LDA gives KYIn2As2 (Pmm2) (pressure: 3 GPa) a density of electronic states g(E) within roughly 0.2 eV on either side of the Fermi level of 0.390 states/eV per atom.
PBEsol+D3(BJ) gives AgAsPCl (Pm) (pressure: 1.5 GPa) (remark: doubtful) a density of electronic states g(E) within roughly 0.2 eV on either side of the Fermi level of 0.250 states/eV per atom.
PBEsol predicts that Mg4Ag3Au (Im-3m) ((001) biaxial strain, ε_∥ = -2.25%, ε_⊥ = 0) has a density of electronic states g(E) within roughly 0.2 eV on either side of the Fermi level of 0.282 states/eV per atom and an avg. in-plane stress (+ = tension) of -4.274 GPa.
LAK gives Pb2ZrTaO6 (P4/mmm) a density of electronic states g(E) within roughly 0.2 eV on either side of the Fermi level of 0.456 states/eV per atom.
r2SCAN+rVV10 predicts that RhPtP2F2 (P3m1) (pressure: 1.5 GPa) has a density of electronic states g(E) within roughly 0.2 eV on either side of the Fermi level of 0.353 states/eV per atom.
optB88-vdW predicts that Au3Sb (Pmm2) has a density of electronic states g(E) within roughly 0.2 eV on either side of the Fermi level of 0.313 states/eV per atom and a mean carrier speed at the Fermi energy of 8.224 10⁵ m/s.
LDA predicts that CsCeO2 (P4/mmm) (remark: doubtful) has a density of electronic states g(E) within roughly 0.2 eV on either side of the Fermi level of 1.218 states/eV per atom and a degree of spin polarisation around E_F of 54.81 %.
PBE predicts that RuCd2Al (Pm) (at the lattice parameters of NiCd2Al) has a density of electronic states g(E) within roughly 0.2 eV on either side of the Fermi level of 0.767 states/eV per atom.
PBE gives Ba2Mn3As2O2 (I4/mmm) (at the lattice parameters of Ba2Zn3As2O2) (remark: doubtful) a density of electronic states g(E) within roughly 0.2 eV on either side of the Fermi level of 0.649 states/eV per atom.
PBE gives a 2D slab of ZrSnSe3Te (in-plane strain: +3%, biaxial) a density of electronic states g(E) within roughly 0.2 eV on either side of the Fermi level of 0.186 states/eV per atom.
PBE predicts that ordered CGe0.5Si0.5 (C2/m) has a density of electronic states g(E) within roughly 0.2 eV on either side of the Fermi level of 0.243 states/eV per atom.
PBE gives hcp Al (P63/mmc) a density of electronic states g(E) within roughly 0.2 eV on either side of the Fermi level of 0.413 states/eV per atom, a mean carrier speed at the Fermi energy of 15.15 10⁵ m/s, a polycrystalline shear modulus in the Voigt-Reuss-Hill approximation of 20.06 GPa, a Hill Young's modulus E_H of 55.24 GPa, a second-order elastic constant C11 of 113.5 GPa and a second-order elastic constant C12 of 59.00 GPa. In experiments on Al (Fm-3m), the shear modulus is 25 GPa. In experiments on Al (fcc, Fm-3m), the Young's modulus is 70 GPa.
PBE+D3(BJ) predicts that ScVTe4 (P-6m2) has a density of electronic states g(E) within roughly 0.2 eV on either side of the Fermi level of 0.556 states/eV per atom, a degree of spin polarisation around E_F of -7.05 % and a largest atomic spin magnetic moment of 0.968 μB.
PBE predicts that Zr3N2 (R-3c) (+2.4% shear strain between [0001] and [1-100]) has a density of electronic states g(E) within roughly 0.2 eV on either side of the Fermi level of 0.427 states/eV per atom, a strain energy of 3.057 meV/atom and a stress in shear of 2.775 GPa.
r2SCAN gives Al2TeS (Fmmm) (on the lattice of Ga2TeS) a density of electronic states g(E) within roughly 0.2 eV on either side of the Fermi level of 0.099 states/eV per atom.
AM05 gives cubic Laves phase CaPd2 a density of electronic states g(E) within roughly 0.2 eV on either side of the Fermi level of 0.584 states/eV per atom.